Computed values

## KTaN2 (Fd-3m)
DFT-PBEsol results
remark: without LO-TO splitting
ω<sub>max</sub>(Γ): 1132 cm-1

## Pt<sub>2</sub>VSe<sub>3</sub>Te<sub>3</sub> (P31m)
rev-vdW-DF2 results
formation energy per atom: -0.35 eV atom⁻¹